Simulation summary

Crystal & Symmetry & Functional & Remark & top zone-centre optical mode [cm⁻¹] \\
\hline
ordered Hf0.25Zr0.75O2 & P-42m, no. 111 & PBEsol & without LO-TO splitting & 707 \\